Computed values

## C2H2/Ir(111)
r²SCAN+rVV10//rev-vdW-DF2 results
remark: the same calculation in rev-vdW-DF2 missed its lab check
adsorption energy ΔE_ads (exothermic negative): -3.38 eV
formation energy w.r.t. CH4(g) + H2(g): 1.53 eV

## NiCp2 adsorbed on fluorinated monoclinic HfO2(-111), with 18.3 F per nm², intact molecule, surface coverage 0.76 nm^-2
RPBE-D3//r²SCAN+rVV10 results
remark: not checked against measurements; the surface is metastable, as it has a lower form; a bond of the surface opens
adsorbate binding energy Eb (more negative = stronger binding): -0.52 eV

## SiCl4 adsorbed on bare AlN(10-10), coverage 1.08 per nm², intact
rev-vdW-DF2//r²SCAN+rVV10 results
remark: not checked against measurements; at best metastable, as a reacted form is lower in r2SCAN+rVV10
adsorbate binding energy Eb (more negative = stronger binding): -0.64 eV

## acetic acid adsorbed on dried amorphous SiO2, with strained, exposed Si and 1.4 free OH per nm², coverage 0.69 per nm², intact
CCSD(T)-corrected RPA+rSE//r²SCAN+rVV10 results
remark: this method missed its lab check; one small patch, and a learned potential made the glass; the surface is metastable, as it has a lower form; at best metastable, as a reacted form is lower in r2SCAN+rVV10
adsorbate binding energy Eb (more negative = stronger binding): -1.39 eV

## octafluorocyclobutane adsorbed on hydroxylated α-Al2O3(0001), with 15.3 bridging OH per nm², coverage 0.73 per nm², intact
RPBE-D3//r²SCAN+rVV10 results
remark: not checked against measurements
adsorbate binding energy Eb (more negative = stronger binding): -0.32 eV

## CH3/Mo(321)
r²SCAN+rVV10//rev-vdW-DF2 results
remark: the same calculation in rev-vdW-DF2 missed its lab check
adsorption energy ΔE_ads (exothermic negative): -2.82 eV
formation energy w.r.t. CH4(g) + H2(g): -0.48 eV

## CF2 adsorbed on hydroxylated bixbyite Y2O3(111), with 3.1 bridging OH per nm², coverage 0.52 per nm², intact
ωB97M-V//r²SCAN+rVV10 results
remark: not checked against measurements; at best metastable, as a reacted form is lower in r2SCAN+rVV10
adsorbate binding energy Eb (more negative = stronger binding): -2.28 eV

## SiMe3(OMe) adsorbed on β-Si3N4(0001) with 6.0 F and 6.0 NH per nm², intact molecule, surface coverage 0.67 nm^-2
RPA@PBEsol//r²SCAN+rVV10 results
remark: not checked against measurements
adsorbate binding energy Eb (more negative = stronger binding): -0.32 eV

## GeH4 adsorbed on Cl-terminated Si(100)-(2×1) with one Cl per dimer atom, intact molecule, surface coverage 0.85 nm^-2
rev-vdW-DF2//r²SCAN+rVV10 results
remark: not checked against measurements
adsorbate binding energy Eb (more negative = stronger binding): -0.13 eV

## BCl3 adsorbed on hydroxylated monoclinic ZrO2(-111), with 4.5 bridging OH per nm², coverage 0.75 per nm², intact
RPA+rSE@PBEsol//r²SCAN+rVV10 results
remark: not checked against measurements; a bond of the surface opens
adsorbate binding energy Eb (more negative = stronger binding): -2.47 eV

## Al(CH3)ClI adsorbed on Al3Sc(111) exposing both Al and Sc atoms
r²SCAN+rVV10//rev-vdW-DF2 results
remark: the same calculation in rev-vdW-DF2 missed its lab check; some starts fell apart, so it may be short-lived
adsorption energy ΔE_ads (exothermic negative): -2.15 eV
energy of formation from Al(s), CH4(g), HCl(g), HI(g) and H2(g): -3.58 eV

## NH3 adsorbed on bare tetragonal W2N(001), of the β-Mo2N type, coverage 0.68 per nm², intact
RPBE results
remark: the same calculation in r2SCAN+rVV10 missed its lab check; the surface is metastable, as it has a lower form
adsorbate binding energy Eb (more negative = stronger binding): -0.96 eV

## Si2Cl6 adsorbed on C54-TiSi2(111) with Si termination
r²SCAN+rVV10//rev-vdW-DF2 results
remark: the same calculation in rev-vdW-DF2 missed its lab check
adsorption energy ΔE_ads (exothermic negative): -0.50 eV
E_f [HCl(g)/SiH4(g)/H2(g) reference]: -5.42 eV

## Al(CH3)2Cl/Rh(211)
RPBE//rev-vdW-DF2 results
remark: the same calculation in rev-vdW-DF2 missed its lab check; some starts fell apart, so it may be short-lived
adsorption energy ΔE_ads (exothermic negative): -1.38 eV
E_form using solid Al and CH4, HCl and H2 gases as references: -1.13 eV

## TaCl4 on Si-terminated TaSi2(10-12)
rev-vdW-DF2 results
remark: this method missed its lab check; some starts fell apart, so it may be short-lived
adsorption energy ΔE_ads (exothermic negative): -2.58 eV
formation energy referenced to solid Ta and gas-phase HCl and H2: -4.85 eV

## NO on Si-precovered (16.1 nm⁻²), Si-terminated CoSi2(111), supercell area of 1.12 nm²
optB88-vdW//rev-vdW-DF2 results
remark: the same calculation in rev-vdW-DF2 missed its lab check on clean surfaces
adsorption energy ΔE_ads (exothermic negative): -1.18 eV
change in adsorption energy relative to the clean surface (positive = weaker binding): 0.54 eV

## CH4/Co(0001)
optB88-vdW//rev-vdW-DF2 results
remark: the same calculation in rev-vdW-DF2 missed its lab check
adsorption energy ΔE_ads (exothermic negative): -0.17 eV

## H2* on Si-terminated t-WSi2(112)
RPBE//rev-vdW-DF2 results
remark: the same calculation in rev-vdW-DF2 missed its lab check
adsorption energy ΔE_ads (exothermic negative): 0.02 eV

## O2 adsorbed on fluorinated β-Ga2O3(010) with 2.9 terminal and 8.7 bridging F per nm², intact molecule, surface coverage 0.73 nm^-2
r²SCAN+rVV10 results
remark: not checked against measurements; the surface is metastable, as it has a lower form
adsorbate binding energy Eb (more negative = stronger binding): -0.31 eV

## CH3CH(CH3)CH3 adsorbed on RhAl(110) exposing both Al and Rh atoms
optB88-vdW//rev-vdW-DF2 results
remark: the same calculation in rev-vdW-DF2 missed its lab check
adsorption energy ΔE_ads (exothermic negative): -0.56 eV
formation energy w.r.t. CH4(g) + H2(g): 1.34 eV

## N2 adsorbed on the N termination of epsilon-TaN(10-11)
r²SCAN+rVV10//rev-vdW-DF2 results
remark: the same calculation in rev-vdW-DF2 missed its lab check
adsorption energy ΔE_ads (exothermic negative): -2.04 eV
formation energy w.r.t. NH3(g) + H2(g): -0.05 eV

## Hacac/Ru(10-15) adsorption system, Hacac: acetylacetone (enol)
RPBE//rev-vdW-DF2 results
remark: the same calculation in rev-vdW-DF2 missed its lab check
adsorption energy ΔE_ads (exothermic negative): -0.82 eV
E_f [CH4(g)/H2O(g)/H2(g) reference]: 5.30 eV

## HfI4 on p(2×1)-O/W(110), 0.5 ML O in threefold hollows, intact molecule, surface coverage 0.88 nm^-2
rev-vdW-DF2 results
remark: not checked against measurements
adsorbate binding energy Eb (more negative = stronger binding): -3.04 eV

## atomic H adsorbed on bare tetragonal SrTiO3(001), TiO2-ended, 0.83/nm² coverage
RPBE-D3//r²SCAN+rVV10 results
remark: not checked against measurements; a self-trapped state could be lower; the gap nearly closes, so it's sensitive to the cell and method; the real surface's reconstruction is left out
adsorbate binding energy Eb (more negative = stronger binding): -2.75 eV
adsorption energy referenced to half a gas-phase H2 molecule: -0.46 eV

## SiH2Cl2 adsorbed on Si/Ti-terminated Ti5Si3(0001)
RPBE//rev-vdW-DF2 results
remark: the same calculation in rev-vdW-DF2 missed its lab check; its magnetic state may differ from rev-vdW-DF2's; the program warned about an electronic state; some starts fell apart, so it may be short-lived
adsorption energy ΔE_ads (exothermic negative): -1.68 eV
E_f [HCl(g)/SiH4(g)/H2(g) reference]: -3.10 eV

## SiI4 adsorbed on Ru/Si-terminated CsCl-type RuSi(110)
rev-vdW-DF2 results
remark: this method missed its lab check; a pose with a barely broken bond is lower; some starts fell apart, so it may be short-lived
adsorption energy ΔE_ads (exothermic negative): -1.34 eV
E_f [HI(g)/SiH4(g)/H2(g) reference]: -4.01 eV

## SF6 on Si0.5Ge0.5(100)-(2×1):Cl, one Cl on every dimer atom, intact molecule, surface coverage 0.82 nm^-2
ωB97M-V//r²SCAN+rVV10 results
remark: not checked against measurements; one random arrangement of the alloy
adsorbate binding energy Eb (more negative = stronger binding): -0.19 eV

## CH3CH2CH3 on Si-terminated NiSi2(111)
RPBE//rev-vdW-DF2 results
remark: the same calculation in rev-vdW-DF2 missed its lab check
adsorption energy ΔE_ads (exothermic negative): 0.15 eV
formation energy w.r.t. CH4(g) + H2(g): 1.76 eV

## Si2Cl6 on the bare p(2×2)-reconstructed Ge(100) surface with buckled dimers, intact molecule, surface coverage 0.78 nm^-2
r²SCAN+rVV10 results
remark: this method missed its lab check; at best metastable, as a reacted form is lower in r2SCAN+rVV10
adsorbate binding energy Eb (more negative = stronger binding): -0.70 eV

## atomic O adsorbed on GaN(10-10), with one F on each top Ga and one H on each top N, coverage 1.01 per nm²
ωB97M-V//r²SCAN+rVV10 results
remark: not checked against measurements; a bond of the surface opens
adsorbate binding energy Eb (more negative = stronger binding): -2.04 eV
adsorption energy referenced to half a gas-phase O2 molecule: 0.63 eV

## SiH3N(CH3)2 adsorbed on Ni-terminated δ-Ni2Si(100) (axes b < a < c) precovered with 1.3 iPr-amd per nm², 1.57 nm² cell, iPr-amd: N,N'-diisopropylacetamidinate
RPBE//rev-vdW-DF2 results
remark: the same calculation in rev-vdW-DF2 missed its lab check on clean surfaces; the surface itself rearranges; the layer rearranges into a higher form than its reference, and a lower one may exist
adsorption energy ΔE_ads (exothermic negative): -0.54 eV

## atomic Cl adsorbed on bare RuO2(110), coverage 0.85 per nm²
rev-vdW-DF2 results
remark: the same calculation in r2SCAN+rVV10 missed its lab check
adsorbate binding energy Eb (more negative = stronger binding): -3.01 eV
adsorption energy referenced to half a gas-phase Cl2 molecule: -1.59 eV